1. tetragonal Bi1 Ce1 O1 S2 in #129, (100) surface, d_slab = 4.0 Å: PBEsol WF 3.84 eV
2. monoclinic Cr1 Fe1 P4 Rh1 Ru1 in #6: PBEsol mean atomic volume 12.3 Å³/atom